DFT results

formula; functional; relative total energy (Pbcn phase taken as zero) [meV per atom]
rutile titanium(IV) oxide; vdW-DF-C09; 13.18